{"compound": "HfPdCuIn", "space_group": "F-43m", "method": "PET-OMat-S (machine-learned potential)", "arithmetic mean of the Voigt and Reuss shear moduli [GPa]": 37.71, "modulus of elasticity (Hill average) [GPa]": 103.2, "c11 [GPa]": 151.3, "c12 [GPa]": 120.8, "c44 [GPa]": 67.96, "Poisson's ratio (Hill)": 0.369}
{"compound": "Hf4Al2CN", "space_group": "P-3m1", "method": "PET-MAD-S 1.6 (machine-learned potential)", "arithmetic mean of the Voigt and Reuss shear moduli [GPa]": 115.8, "modulus of elasticity (Hill average) [GPa]": 272.8, "c11 [GPa]": 291.0, "c12 [GPa]": 52.11, "c13 [GPa]": 77.04, "c33 [GPa]": 273.3}
{"compound": "BiInTe2", "space_group": "R-3m", "method": "PBEsol", "arithmetic mean of the Voigt and Reuss shear moduli [GPa]": 22.80, "modulus of elasticity (Hill average) [GPa]": 56.97, "c11 [GPa]": 70.57, "c12 [GPa]": 18.39, "c13 [GPa]": 29.30, "c33 [GPa]": 47.76}
{"compound": "LiScAuAl", "space_group": "F-43m", "method": "MACE-MPA-0 (machine-learned potential)", "arithmetic mean of the Voigt and Reuss shear moduli [GPa]": 48.13, "modulus of elasticity (Hill average) [GPa]": 122.0, "c11 [GPa]": 121.3, "c12 [GPa]": 70.29, "c44 [GPa]": 73.53, "Poisson's ratio (Hill)": 0.267}
{"compound": "Y6Si3Te2S", "space_group": "C2/m", "method": "MACE-MPA-0 (machine-learned potential)", "arithmetic mean of the Voigt and Reuss shear moduli [GPa]": 40.56, "modulus of elasticity (Hill average) [GPa]": 100.9, "maximum zone-centre phonon frequency ω_max of the modelled cell [cm^-1]": 262.4, "mixing energy relative to Y2SiTe and Y2SiS in the P4/mmm structure [meV per atom]": 4.149, "Poisson's ratio (Hill)": 0.243, "longitudinal wave velocity of the polycrystalline aggregate [km/s]": 4.965}
{"compound": "Ca4Cd2SbAsBi2", "space_group": "Cm", "method": "PET-MAD-S 1.6 (machine-learned potential)", "arithmetic mean of the Voigt and Reuss shear moduli [GPa]": 25.50, "modulus of elasticity (Hill average) [GPa]": 62.49, "Poisson's ratio (Hill)": 0.226, "longitudinal wave velocity of the polycrystalline aggregate [km/s]": 3.558, "aggregate shear-wave velocity V_S [km/s]": 2.118, "θ_D^el [K]": 226.7}
{"compound": "LuTeF", "space_group": "R-3m", "method": "PET-MAD-S 1.6 (machine-learned potential)", "arithmetic mean of the Voigt and Reuss shear moduli [GPa]": 29.55, "modulus of elasticity (Hill average) [GPa]": 76.90, "c11 [GPa]": 111.5, "c12 [GPa]": 41.38, "c13 [GPa]": 31.91, "c33 [GPa]": 150.2}
{"compound": "AlNbO4", "space_group": "I41md", "method": "MACE-MPA-0 (machine-learned potential)", "arithmetic mean of the Voigt and Reuss shear moduli [GPa]": 97.72, "modulus of elasticity (Hill average) [GPa]": 251.1, "c11 [GPa]": 352.4, "c12 [GPa]": 49.96, "c13 [GPa]": 142.2, "c33 [GPa]": 412.8}
{"compound": "ScInS2", "space_group": "R-3m", "method": "PBEsol", "arithmetic mean of the Voigt and Reuss shear moduli [GPa]": 31.70, "modulus of elasticity (Hill average) [GPa]": 79.71, "c11 [GPa]": 100.3, "c12 [GPa]": 26.54, "c13 [GPa]": 32.02}
{"compound": "GePb3", "space_group": "I-42d", "method": "MACE-MPA-0 (machine-learned potential)", "arithmetic mean of the Voigt and Reuss shear moduli [GPa]": 6.33, "modulus of elasticity (Hill average) [GPa]": 17.71, "c11 [GPa]": 33.85, "c12 [GPa]": 26.35, "c13 [GPa]": 25.93, "c33 [GPa]": 36.18}
{"compound": "Pb6SSe5", "space_group": "C2/m", "method": "PBEsol", "arithmetic mean of the Voigt and Reuss shear moduli [GPa]": 30.49, "modulus of elasticity (Hill average) [GPa]": 77.08, "Poisson's ratio (Hill)": 0.264, "longitudinal wave velocity of the polycrystalline aggregate [km/s]": 3.393, "aggregate shear-wave velocity V_S [km/s]": 1.921}
{"compound": "YRhH6", "space_group": "R-3m", "method": "PET-OMAD-S (machine-learned potential)", "arithmetic mean of the Voigt and Reuss shear moduli [GPa]": 66.68, "modulus of elasticity (Hill average) [GPa]": 160.2, "c11 [GPa]": 229.4, "c12 [GPa]": 47.06, "c13 [GPa]": 26.54, "c33 [GPa]": 161.9}
{"compound": "KRbLaYS4", "space_group": "P2/m", "method": "MACE-MPA-0 (machine-learned potential)", "arithmetic mean of the Voigt and Reuss shear moduli [GPa]": 23.25, "modulus of elasticity (Hill average) [GPa]": 57.80, "maximum zone-centre phonon frequency ω_max of the modelled cell [cm^-1]": 258.8, "Poisson's ratio (Hill)": 0.243, "longitudinal wave velocity of the polycrystalline aggregate [km/s]": 4.458, "aggregate shear-wave velocity V_S [km/s]": 2.597}
{"compound": "BaPd2Al", "space_group": "Pmmn", "method": "PBEsol", "arithmetic mean of the Voigt and Reuss shear moduli [GPa]": 20.94, "modulus of elasticity (Hill average) [GPa]": 55.81, "Poisson's ratio (Hill)": 0.333, "longitudinal wave velocity of the polycrystalline aggregate [km/s]": 3.512, "aggregate shear-wave velocity V_S [km/s]": 1.758, "θ_D^el [K]": 206.1}
{"compound": "CaGeF6", "space_group": "Fm-3m", "method": "PBEsol", "arithmetic mean of the Voigt and Reuss shear moduli [GPa]": 26.06, "modulus of elasticity (Hill average) [GPa]": 68.70, "c11 [GPa]": 162.7, "c12 [GPa]": 13.15, "c44 [GPa]": 10.45}
{"compound": "SrLaBiS", "space_group": "R3m", "method": "SevenNet-0 (machine-learned potential)", "arithmetic mean of the Voigt and Reuss shear moduli [GPa]": 15.44, "modulus of elasticity (Hill average) [GPa]": 41.63, "c11 [GPa]": 65.93, "c12 [GPa]": 35.93, "c13 [GPa]": 37.97, "c33 [GPa]": 55.38}
{"compound": "Bi5SbAs3Se3", "space_group": "Cm", "method": "MACE-MPA-0 (machine-learned potential)", "remark": "doubtful: it relaxed to a cell whose proportions differ from the given one's by over 8%", "arithmetic mean of the Voigt and Reuss shear moduli [GPa]": 10.67, "modulus of elasticity (Hill average) [GPa]": 29.07, "maximum zone-centre phonon frequency ω_max of the modelled cell [cm^-1]": 150.1, "Poisson's ratio (Hill)": 0.362, "longitudinal wave velocity of the polycrystalline aggregate [km/s]": 2.510, "aggregate shear-wave velocity V_S [km/s]": 1.166}
{"compound": "CsSrScI6", "space_group": "P312", "method": "PET-OMAD-S (machine-learned potential)", "arithmetic mean of the Voigt and Reuss shear moduli [GPa]": 2.23, "modulus of elasticity (Hill average) [GPa]": 6.18, "c11 [GPa]": 13.75, "c12 [GPa]": 9.37, "c13 [GPa]": 5.09, "c33 [GPa]": 15.09}
{"compound": "BaPt3P", "space_group": "P4mm", "method": "PET-MAD-S 1.6 (machine-learned potential)", "arithmetic mean of the Voigt and Reuss shear moduli [GPa]": 36.32, "modulus of elasticity (Hill average) [GPa]": 99.01, "c11 [GPa]": 160.6, "c12 [GPa]": 74.38, "c13 [GPa]": 113.5, "c33 [GPa]": 190.9}
{"compound": "TiPdGe", "space_group": "F-43m", "method": "SevenNet-0+D3(BJ) (machine-learned potential)", "arithmetic mean of the Voigt and Reuss shear moduli [GPa]": 10.24, "modulus of elasticity (Hill average) [GPa]": 29.99, "c11 [GPa]": 147.4, "c12 [GPa]": 137.8, "c44 [GPa]": 16.89, "Poisson's ratio (Hill)": 0.465}
{"compound": "Ni5SiAs", "space_group": "P4/mmm", "method": "SevenNet-l3i5 (machine-learned potential)", "arithmetic mean of the Voigt and Reuss shear moduli [GPa]": 57.01, "modulus of elasticity (Hill average) [GPa]": 154.0, "c11 [GPa]": 238.3, "c12 [GPa]": 132.7, "c13 [GPa]": 153.7, "c33 [GPa]": 195.0}
{"compound": "ordered Cd0.75Hg0.25S0.25Te0.75", "space_group": "P3m1", "method": "PET-MAD-S 1.6 (machine-learned potential)", "arithmetic mean of the Voigt and Reuss shear moduli [GPa]": 9.27, "modulus of elasticity (Hill average) [GPa]": 25.88, "c11 [GPa]": 54.67, "c12 [GPa]": 35.44, "c13 [GPa]": 30.60, "c33 [GPa]": 70.46}
{"compound": "BaBi", "space_group": "P-6m2", "method": "PBEsol", "arithmetic mean of the Voigt and Reuss shear moduli [GPa]": 13.51, "modulus of elasticity (Hill average) [GPa]": 34.93, "c11 [GPa]": 44.66, "c12 [GPa]": 27.36, "c13 [GPa]": 13.90, "c33 [GPa]": 53.57}
{"compound": "Hf2Nb2CN2", "space_group": "Imm2", "method": "MACE-MPA-0 (machine-learned potential)", "arithmetic mean of the Voigt and Reuss shear moduli [GPa]": 123.0, "modulus of elasticity (Hill average) [GPa]": 317.1, "Poisson's ratio (Hill)": 0.289, "longitudinal wave velocity of the polycrystalline aggregate [km/s]": 6.211, "aggregate shear-wave velocity V_S [km/s]": 3.384, "θ_D^el [K]": 479.5}